Simulation summary

r2SCAN meta-GGA run on LaRhSn₅ [P4/mmm] finished: rigidity modulus = 22.9 GPa, modulus of elasticity in tension = 62.1 GPa, Ranganathan–Ostoja-Starzewski anisotropy index = 1.4
r2SCAN meta-GGA run on AuPd₃Sn₄Y₂ [P4̄m2] finished: rigidity modulus = 16.6 GPa, modulus of elasticity in tension = 47.1 GPa, Ranganathan–Ostoja-Starzewski anisotropy index = 0.83
r²SCAN+U run on SmVO3 [P21/c] finished: rigidity modulus = 91.1 GPa, modulus of elasticity in tension = 237 GPa, Poisson's ratio (μ) = 0.30, theoretical density = 7.11 g/cm^3, K = 195 GPa, Ranganathan–Ostoja-Starzewski anisotropy index = 0.23 [lab value: SmVO3 (perovskite, Pnma): density = 7.03 g/cm³ (from unit-cell volume)]
r²SCAN+U run on DyO₃V [P2₁/c] finished: rigidity modulus = 95.6 GPa, modulus of elasticity in tension = 248 GPa, Poisson's ratio (μ) = 0.30, theoretical density = 7.76 g/cm^3, K = 202 GPa, Ranganathan–Ostoja-Starzewski anisotropy index = 0.15
r2SCAN meta-GGA run on La₄P₆Rh₇ [Im3̄m] finished: rigidity modulus = 40.1 GPa, modulus of elasticity in tension = 109 GPa, Ranganathan–Ostoja-Starzewski anisotropy index = 3.3
r2SCAN meta-GGA run on InTi₂V [P4/mmm] finished: rigidity modulus = 58.3 GPa, modulus of elasticity in tension = 149 GPa, Poisson's ratio (μ) = 0.28, Ranganathan–Ostoja-Starzewski anisotropy index = 1.1
r2SCAN meta-GGA run on Al₂CrIr [Fm3̄m] finished: rigidity modulus = 72.0 GPa, modulus of elasticity in tension = 191 GPa, Ranganathan–Ostoja-Starzewski anisotropy index = 5.4
r²SCAN+U run on La3NiAl2O9 [P321] finished: rigidity modulus = 85.2 GPa, modulus of elasticity in tension = 222 GPa, Ranganathan–Ostoja-Starzewski anisotropy index = 1.7
r2SCAN meta-GGA run on MoRhV₁₄ [P4/mmm] finished: rigidity modulus = 51.2 GPa, modulus of elasticity in tension = 141 GPa, Ranganathan–Ostoja-Starzewski anisotropy index = 0.99
r2SCAN meta-GGA run on HfIr₂Mn [Fm3̄m] finished: rigidity modulus = 61.2 GPa, modulus of elasticity in tension = 168 GPa, Ranganathan–Ostoja-Starzewski anisotropy index = 5.3
r2SCAN meta-GGA run on AuBa₂Ge₃Zn₄ [P4̄m2] finished: rigidity modulus = 20.0 GPa, modulus of elasticity in tension = 54.0 GPa, Ranganathan–Ostoja-Starzewski anisotropy index = 0.58
r2SCAN meta-GGA run on Hf4AuC2Sb [P-6m2] finished: rigidity modulus = 52.9 GPa, modulus of elasticity in tension = 143 GPa, Ranganathan–Ostoja-Starzewski anisotropy index = 0.31
r2SCAN meta-GGA run on TiP3TeO12 [R3c] finished: rigidity modulus = 38.0 GPa, modulus of elasticity in tension = 98.5 GPa, Poisson's ratio (μ) = 0.30, K = 54.6 GPa, Ranganathan–Ostoja-Starzewski anisotropy index = 4.4
r²SCAN+rVV10 run on GeSe₃Sn₂ [P3m1] finished: rigidity modulus = 19.0 GPa, Ranganathan–Ostoja-Starzewski anisotropy index = 6.0
r2SCAN meta-GGA run on PbZr3O8 [I-42m] finished: rigidity modulus = 42.1 GPa, modulus of elasticity in tension = 117 GPa, Ranganathan–Ostoja-Starzewski anisotropy index = 10
r2SCAN meta-GGA run on AgLa₂OSc [P4/mmm] finished: rigidity modulus = 27.4 GPa, modulus of elasticity in tension = 72.7 GPa, Poisson's ratio (μ) = 0.32, K = 64.8 GPa, Ranganathan–Ostoja-Starzewski anisotropy index = 1.0